Computed values

InGaZnO4 with an amorphous structure, O atom (bonded to 1 In, 1 Ga and 2 Zn; 3.36 Å from the defect) at an O vacancy (charge +2; the missing O was bonded to 1 In, 1 Ga and 1 Zn; nearest metals Ga at 2.1 Å, Zn at 2.1 Å, In at 2.5 Å, Ga at 3.0 Å and Zn at 3.4 Å) | r2SCAN meta-GGA (remark: such values missed their lab check; a learned potential made the glass) | oxygen-17 quadrupolar coupling C_Q: -2.62 MHz | EFG tensor asymmetry: 0.70